Computed values

Q: What does LDA give for MoSeTe (P3m1) (at 2 GPa)?
A: The volume is 21.2 Å³/atom.

Task: estimate the GLLB-SC result for Si<sub>2</sub>GeO<sub>6</sub> (#5) (uniaxial strain ε = -0.75% along [100]).
Answer: calculated band gap 7.87 eV

Task: estimate the PBEsol result for GeSi7 (Cm) (at 1.5 GPa).
Answer: calculated band gap 0.41 eV

Task: estimate the PBE result for MgSn<sub>5</sub>O<sub>6</sub> (#8).
Answer: calculated band gap 1.17 eV

Task: estimate the optB88-vdW result for HfZr4N5 (R-3m) (+3% uniaxial strain along [0001]).
Answer: density of states within about 0.2 eV of the Fermi level 0.345 states/eV per atom and uniaxial stress, positive in tension 9.221 GPa

Task: estimate the PBE+D3(BJ) result for BiSbTe3 (R3m) (+0.75% uniaxial strain along [1-100]).
Answer: volume 32.4 Å³/atom

Q: What does PBEsol give for ordered Cd<sub>0.25</sub>Hg<sub>0.75</sub>Te (#215)?
A: The longitudinal speed of sound in a polycrystal is 2.867 km/s, the transverse speed of sound in a polycrystal is 1.375 km/s and the elastic Debye temperature is 141.6 K.

Q: What does PBEsol give for HfVNiSi<sub>2</sub> (#119)?
A: The energy of formation is -0.55 eV/atom.